DFT results

[r²SCAN] A15 V3Ni(210) surface: work function = 4.24 eV